Within DFT (r2SCAN), La$_{3}$NiGa$_{3}$Sn$_{2}$ [#189] is found to have an absorption of a small sphere in water (400 to 700 nm) of 12 μm²/μm³ and an absorption of a small sphere in water (700 to 1350 nm) of 4.2 μm²/μm³.